Computed values

Ti-O bond breaking by H2O in the water-solvated Ti(OH)3-OTi(OH)3 cluster model of TiO2, hydrolyzed in pure water, 4 more waters included explicitly by PBE0-D3(BJ)/SMD//B3LYP-D4 (remark: this method missed its lab check; the metal has fewer neighbors than in many solids, so may react far more easily than its film; the metal may hold too few waters; ωB97M-V's barriers on metals are below measured ones; forms with a further bridge, which can be much lower, were left out) → activation free energy at 25 °C (largest rise from the reactants or any earlier minimum) 56.7 kJ mol⁻¹, log10 of the Eyring rate constant per bond (s⁻¹) in pure water at 25 °C 2.9
interstitial H near the GeO2/Ge(001) interface, 0.1 Å into the Ge from interface 2, bonded to 1 O at charge +1, bonded to 1 O at charge -1 by HISS (remark: one site in one model; the H stays a proton, with its electrons on the stack's own atoms; the same calculation in HSE06 missed its lab check) → (+1/-1) charge transition level above the Ge VBM 0.72 eV
polar orthorhombic (Pca21) HfO2 with Ca on 6.25% of the cation sites and W on 6.25% of the cation sites, unstressed, a single quasi-random Hf28Ca2W2O64 supercell, uniform P reversal in which polar and spacer layers trade places by HSE06 on r2SCAN+rVV10 geometries (remark: not checked against measurements; may be too low, as this method's own top may lie elsewhere; another path to the same state is lower) → ferroelectric switching barrier 21.6 meV per formula unit
a-HfO2 (6.7 F/nm²), F atom (bonded to Hf of the surface) of intact adsorbed ClF3, coverage = 0.84/nm2 by PBEsol ΔSCF on r2SCAN+rVV10 geometries (remark: its lab check passed, but had no case like this; one small patch, and a learned potential made the glass; the surface is metastable, as it has a lower form; partly dissociated, with a bond stretched by over 18%; at best metastable, as a reacted form is lower) → F 1s core-level binding energy (CLBE, from the surface's pre-adsorption vacuum level, aligned to one measured peak) 689.70 eV
2H-MoS2 (P63/mmc) with Zr on 12.5% of the Mo sites (2.3×10²¹ cm⁻³), bulk layered crystal, periodic array of neutral dopants, at the undoped r2SCAN+rVV10 lattice, no spin-orbit coupling by TASK on r2SCAN+rVV10 geometries (remark: not checked against measurements) → energy of the conduction valley at K relative to the valley between Γ and K (undoped host) -0.072 eV
rutile GeO2 [P4_2/mnm, No. 136], Sb-vacancy pair (Sb_Ge–Vac_Ge), lowest formation energy configuration for each q by HSEsol (remark: not checked against measurements) → relaxation volume ΔV_rel of the -2 charge state, Fermi energy at the valence band edge 11.6 Å^3, V_rel (q = -2, E_F = CBM) -5.1 Å^3
the reaction CH3OH* + Cl* → CH3O* + HCl* on Rh(100) by rev-vdW-DF2 (remark: this method missed its lab check; freeing the products takes more than this barrier; the path's real top is probably higher; only an estimate, as no saddle converged; a reactant or product has no intact minimum) → activation barrier from reactants adsorbed at infinite separation 1.42 eV
non-crystalline InGaZnO4, Ga atom (bonded to 4 O; 3.92 Å from the defect) at an O vacancy with one H 4.0 Å away (charge -1; as H on metal; the missing O was bonded to 1 In, 1 Ga and 1 Zn; the metals nearest to the vacant site are Ga at 1.4 Å, In at 1.7 Å, Zn at 2.2 Å, Zn at 3.3 Å and In at 3.5 Å) by HSE06 on r2SCAN geometries (remark: such values missed their lab check; a learned potential made the glass; metals trap two of the electrons, and in HSE06 such forms are almost never as stable as charge +1) → gallium-71 quadrupolar coupling C_Q 22.7 MHz
bond scission in adsorbed SiBr3CH3 yielding SiBr2CH3* + Br* on the Si/Ti-terminated (131) plane of the C54 polymorph of TiSi2 (Miller indices for a < b < c) by rev-vdW-DF2 → Si-Br separation at the saddle point for the dissociating bond 2.51 Å, ν_imag of the transition state (magnitude, slab frozen) 43 cm^-1, net charge on the adsorbate at the saddle point (Bader partitioning) -0.48 e, change in forward activation energy on including zero-point energy -0.03 eV
F solute at the coincidence interface between Ru(0001) and Ti(0001), one solute per 1.01 nm² of interface, lattice-matched at 16:13 surface cells with a 13.9° twist, mismatch strain of 2.2% and 2.2% taken up by Ti by RPBE (remark: the same calculation in r2SCAN missed its lab check; an idealized interface, with no sites tried inside the Ti; a lower structure may exist; a lower, rearranged form isn't counted; the conductor would break within itself first) → Rice-Wang strengthening energy per solute atom (positive = strengthening, negative = embrittling), solute remaining on the Ti surface -2.28 eV
initially bare Si(100), with buckled dimers (p(2×2)), after adding 10.2 Cl per nm², one impact of a neutral 5 eV H atom, incident along the normal, aimed at a point 0.1 Å from the highest Si atom, on a line that passes 1.85 Å from Cl 1.0 Å above the top and 0.10 Å from Si at the top, slab at 0 K, depths below the host's highest atom, negative above it by r2SCAN molecular dynamics (remark: one trajectory, not a mean) → kinetic energy of the impinging particle at a simulation time of 0.3 fs 5.03 eV, kinetic energy of the impinging particle at a simulation time of 2.3 fs 4.96 eV, kinetic energy of the impinging particle at a simulation time of 4.4 fs 4.64 eV, kinetic energy of the impinging particle at a simulation time of 6.6 fs 3.92 eV, kinetic energy of the impinging particle at a simulation time of 8.9 fs 0.18 eV, kinetic energy of the impinging particle at a simulation time of 10.6 fs 2.62 eV
AlN(0001) with three F for every four top Al atoms, recoil ejection of AlF from the surface, kick along the outward normal to the entire AlF group with the ligands it shares with neighbours, 3 Al–N and 1 F–Al surface bonds, Al 1.81 Å beneath the top atom, cell area 1.00 nm², 0 K by r2SCAN molecular dynamics (remark: not checked against measurements; it passes close to another atom; the threshold for a recoil of one of its atoms alone could be quite different) → recoil energy threshold for removal of Al as AlF2 13.3 eV
rock salt MgO, Na-vacancy pair (Na_Mg–Vac_Mg), q = -1, S = 1, near-C2v point group by PBEsol on HSE06 geometries → summed spin population Σρ(Mg) -0.01 electrons, summed spin population Σρ(Na) 0.00 electrons, summed spin population Σρ(O) 2.02 electrons
OH on copper (100) covered by half a monolayer of Cl in fourfold hollow sites (c(2×2) overlayer), 0.99 intact molecules per nm² by r2SCAN+rVV10 → shortest adsorbate–surface O–Cu distance 2.04 Å, largest adsorption-induced change in O-H bond length -0.004 Å
RuSi [Pm-3m, No. 221], compression ∥ [111], all other σ_ij = 0 by r2SCAN meta-GGA (remark: past the first instability in r2SCAN) → lateral strain ε_lat parallel to [1-10] at 24% axial shortening 9.2 %, lateral strain ε_lat parallel to [1-10] at 26% axial shortening 10.4 %, lateral strain ε_lat parallel to [1-10] at 28% axial shortening 11.7 %, lateral strain ε_lat parallel to [1-10] at 30% axial shortening 13.2 %
vapor-phase oxidative addition (OA) step IrCl(CO)2 + CH4 → IrH(CH3)Cl(CO)2 by PBE0-D3(BJ)//ωB97X-D3(BJ) (remark: the same calculation in ωB97M-V missed its lab check on activation energies) → activation enthalpy at 298 K relative to the separated reactants on the singlet surface 33.0 kJ mol⁻¹
amorphous 1:3:2 indium-gallium-zinc oxide, O atom (neighbours Ga at 1.81 Å (which has 4 O), Zn at 1.95 Å (4 O), In at 2.11 Å (5 O)), defect-free quenched configuration #7, spectral broadening 1 eV, measured ZnO peak used as the energy calibration standard by LAK with a full core hole on r2SCAN geometries (remark: such values missed their lab check; a learned potential made the glass) → X-ray absorption onset E_onset at the O K edge (0.25 Mb criterion) 531.86 eV, normalized first moment of the O K-edge XAS spectrum over 528–548 eV 538.51 eV, photon energy of the 1st of 3 absorption maxima at the oxygen K edge 533.4 eV, position of the 2nd of 3 oxygen K-edge absorption peaks 536.5 eV, O K-edge photoabsorption peak location (no. 3 of 3) 541.9 eV
GaN [P6_3mc, No. 186], Ca_Ga at the perfect basal screw dislocation, Burgers vector 1/3⟨11-20⟩, line along ⟨11-20⟩, core structure: shuffle set, in the middle of a six-membered ring, one defect per 12.7 Å of line by r2SCAN meta-GGA → nearest-neighbor distance of Ca in bulk, q = -1 2.22 Å, Löwdin atomic charge on Ca in the bulk (q = -1) 1.83 e
heavily tin-doped BP (F-43m, 2.7×10²¹ dopant atoms/cm³ on 6.25% of the boron sites), periodic neutral impurities, r2SCAN lattice of the undoped host, spin-orbit coupling neglected by HSE06 on r2SCAN geometries (remark: not checked against measurements) → shift of the valence band maximum on doping, referenced to the host atomic cores 0.076 eV, retained spectral weight at the valence band maximum (VBM) 88 %, projection of the VBM state onto Sn 7.1 %, ΔE_C on doping (host-core aligned) -0.286 eV, conduction-band-edge spectral weight after doping 88 %, Sn-projected weight of the conduction-band edge 11 %
diffusion of the pair of substitutional Sb and a vacancy on Si sites along the (103)[010] symmetric tilt grain boundary in C11b MoSi2 by DFT (PBEsol) (remark: not checked against measurements) → migration barrier along [010] 1.61 eV, migration barrier along [-301] 2.40 eV, lowest-direction migration energy relative to bulk 0.63 eV, migration barrier in the easiest direction minus the bulk's, plus the segregation energy -0.65 eV
amorphous 1:4:1 indium-gallium-zinc oxide, O atom (bonded to 3 Ga and 1 Zn at 1.83 to 2.24 Å), defect-free, melt-quenched sample 8 by HSE06 on r2SCAN geometries (remark: such values missed their lab check; a learned potential made the glass) → ¹⁷O quadrupolar coupling constant C_Q -3.02 MHz
HF adsorbed on Al/Cu-terminated θ-CuAl2(101) by detailed balance with unit sticking on optB88-vdW//rev-vdW-DF2 (remark: the same calculation in rev-vdW-DF2 missed its lab check on binding energies) → log10 k_des(200 °C) in s⁻¹ 11.4, log10 k_des(300 °C) in s⁻¹ 11.8, log10 k_des(400 °C) in s⁻¹ 12.1
alpha-quartz SiO2 [P3221], Zr on Si's site next to interstitial O, in its lowest form at each charge by r2SCAN meta-GGA (remark: not checked against measurements) → acceptor ionization energy (0/-1) 2.65 eV, rate of change with pressure of E_T − E_V for the (0/-1) level 9 meV/GPa, pressure dependence of the (0/-1) level depth below E_C, d(E_C − E_T)/dP 84 meV/GPa
amorphous Ga-Zn oxide (Ga:Zn = 1:1), O atom (bonded to 2 Ga and 1 Zn at 1.86 to 2.01 Å), defect-free, quenched sample 6 by HSE06 on r2SCAN geometries (remark: such values missed their lab check; a learned potential made the glass) → ¹⁷O quadrupolar coupling constant C_Q 4.94 MHz